Calculated properties

Crystal; Symmetry; Case; Method; Remark; Result
La2ZrSn2; Immm; -; SevenNet-l3i5 (machine-learned potential); -; bulk modulus K 53 GPa
Sc3S; Cmcm; +1.5% uniaxial strain along [010]; r2SCAN-L; -; mean density of states in a window of roughly ±0.2 eV centred on E_F 0.912 states/eV per atom
MnPd5Ni6; Pmm2; -; MACE-MPA-0 (machine-learned potential); -; bulk modulus K 165 GPa
Co7Fe2Pt3; Cm; -; HSE06; doubtful: it includes the strain energy of another functional's geometry; formation energy per atom -0.21 eV per atom